According to MACE-MPA-0 (machine-learned potential), Ga4SiO8 (C2/m) has an energy of formation of -2.17 eV per atom.